## Mn2Cr3AlSe8 (R-3m)
DFT-HSE06 results
theoretical band gap: 1.17 eV

## Sc3Zn4Al2 (C2/m)
HSE03 results
theoretical band gap: 0.00 eV

## YCuMnTe3 (Cmcm), sheet, 2 layers
DFT-HSE06 results
remark: doubtful
theoretical band gap: 0.43 eV

## Zr3Ir2PdAl3 (P-62m), (10-10) surface, 12.3 Å film
HISS results
theoretical band gap: 0.00 eV

## BaMgAg2In (I-4m2), (100) surface, 9.0 Å film
DFT-PBEsol results
theoretical band gap: 0.00 eV

## SrMgZn2F8 (Cmmm), (010) surface, 10.6 Å film
DFT-r2SCAN results
theoretical band gap: 5.04 eV

## BiSbSeTe2 (R3m), sheet, 3 layers
rSCAN results
theoretical band gap: 0.61 eV

## CdSbO2Cl (P21/m), (010) surface, 6.0 Å film
vdW-DF3-opt1 results
theoretical band gap: 2.49 eV

## Cu2HfP2 (C2/m)
HSE03 results
theoretical band gap: 0.00 eV

## MgSc2SnO6, (10-10) film, about 9 Å thick (on the ordered crystal's own axes), with In for the outermost Sc
HISS results
theoretical band gap: 2.70 eV

## Y8Al (I4/mmm)
DFT-PBEsol results
theoretical band gap: 0.00 eV

## Sc4SnSe3 (Cmmm)
DFT-HSE06 results
theoretical band gap: 0.00 eV

## IrSnSe (P21/c), (001) surface, 8.9 Å film
DFT-r2SCAN results
theoretical band gap: 0.00 eV

## HfZr2S6 (P-31m)
HSE06+D3(BJ) results
theoretical band gap: 1.72 eV

## Ta5WRu4 (P4/mmm)
DFT-PBEsol results
theoretical band gap: 0.00 eV

## LaY3S6 (P21/m), (010) surface, 6.0 Å film
DFT-PBEsol results
theoretical band gap: 1.96 eV

## CaNiGe (P4/nmm)
SCAN+rVV10 results
theoretical band gap: 0.00 eV

## KMnCl3 (P4/mbm)
evGW0@r2SCAN results
remark: not the ground state
theoretical band gap: 4.86 eV

## TiAgAl2 (P4mm), (110) surface, 4.2 Å film
DFT-HSE06 results
theoretical band gap: 0.00 eV

## NiAl2 (Immm), (100) surface, 4.7 Å film
DFT-HSE06 results
theoretical band gap: 0.00 eV

## SrSeO4 (I41/a), (001) surface, 9.1 Å film
GW (G0W0@r2SCAN) results
theoretical band gap: 7.67 eV

## Ti4AuIn3 (P4/mmm), (110) surface, 6.2 Å film
DFT-HSE06 results
theoretical band gap: 0.00 eV

## Sc2CoSi2 (P4/mbm)
DFT-HSE06 results
theoretical band gap: 0.00 eV

## TiTa2Nb6 (C2/m), (001) surface, 5.0 Å film
DFT-HSE06 results
theoretical band gap: 0.00 eV

## Fr2SnI4 (I4/mmm), (100) surface, 9.2 Å film
DFT-HSE06 results
theoretical band gap: 1.79 eV

## Sn3GeO6 (R3)
DFT-HSE06 results
theoretical band gap: 3.41 eV

## BaGeAs (P-6m2), (11-20) surface, 13.7 Å film
DFT-r2SCAN results
theoretical band gap: 0.00 eV

## AlGaGe4Sb2 (I-4)
DFT-HSE06 results
theoretical band gap: 0.54 eV

## MgO
DFT-PBEsol results
theoretical band gap: 4.65 eV
lab value: band gap 7.77 eV

## CaRhSb2 (P4/nmm), (100) surface, 8.6 Å film
vdW-DF3-opt1 results
theoretical band gap: 0.00 eV

## Co2Pt2NiAl (C2/m), (010) surface, 5.5 Å film
DFT-HSE06 results
theoretical band gap: 0.00 eV

## ScGeTaO6 (P42nm)
HSEsol results
theoretical band gap: 3.99 eV